Computed values

formula; space group; case; functional; result
Cd1 Mg1; Pmma; (100) face, outermost layer Cd1 Mg1, subsurface Cd1 Mg1; r2SCAN; specific surface energy 0.58 J m-2
Al4SbAs3; P-43m; As on Al's site, in the growth that favours it most; r2SCAN+rVV10 with HSE06 band edges; "E_form at the VBM (q = +2) 1.40 eV; E_form at the VBM (q = +1) 1.77 eV; E_form at the VBM (q = 0) 2.58 eV; E_form at the VBM (q = -1) 4.44 eV"